{"compound": "(101)-oriented alpha-cristobalite SiO₂ with 4.9 Q3 Si-OH surface sites per nm²", "system": "band of the bend of OH bonded to Si (mixed with the bend of CH bonded to two C and Ru; the 2nd highest in wavenumber of 3 such; one mode per cell) at the reacting site before the step O-Ru(C5H5)(CO)2* + H2O → O-Ru(OH)(CO)2* + CpH (earlier: RuCpEt(CO)2 binds at O-H and loses Et as C2H6), supercell cross-section 1.6 nm²", "method": "GGA-PBEsol", "remark": "not checked against measurements", "infrared intensity (per cell, field normal to the surface) [km/mol]": 11}